Computed values

formula & space group & system & theory & 1D u_rms(Na) at 298 K (r2SCAN+rVV10) [Å] \\
\hline
NaAuSe & #62 & element: Na & r²SCAN+rVV10, harmonic & 0.214 \\
CsNaTe & #129 & element: Na & r²SCAN+rVV10, harmonic & 0.160 \\